Simulation summary

orthorhombic MoW3Te8 (space group Imm2), ε_biax = -1% in the (010) plane by r2SCAN+rVV10 => energy relative to the unstrained cell 2.662 meV/atom, mean in-plane stress, positive in tension -1.628 GPa
monoclinic ZrSnPt2Se8 (space group Pm) by PBE0 (remark: doubtful: it includes the strain energy of another functional's geometry) => energy relative to the P2/m order -25.60 meV/atom
orthorhombic Nb3W2Mo3 (space group Immm) by HSE06 hybrid DFT => density of states within about 0.2 eV of the Fermi level 0.385 states/eV per atom
cubic AuPbSb (space group F-43m), cell parameters taken from AuSnSb by AM05 => density of states within about 0.2 eV of the Fermi level 0.299 states/eV per atom, mean Fermi velocity 7.270 10⁵ m/s